## Ba<sub>6</sub>Os<sub>2</sub>ON<sub>6</sub> (R-3, No. 148)
DFT (r2SCAN) results
rms atomic displacement of barium per Cartesian direction at 0 K: 0.041 Å
rms atomic displacement of osmium per Cartesian direction at 0 K: 0.032 Å
rms atomic displacement of oxygen per Cartesian direction at 0 K: 0.067 Å
rms atomic displacement of nitrogen per Cartesian direction at 0 K: 0.070 Å

## α-BaZrF<sub>6</sub>, T/K = 300
DFT (r2SCAN) results
phonon thermal conductivity in the a direction inside one 100 nm grain: 1.1 W/mK
grain-interior phonon thermal conductivity parallel to b at 100 nm grain size: 0.78 W/mK
lattice thermal conductivity along the c axis within a single 100 nm grain: 1.1 W/mK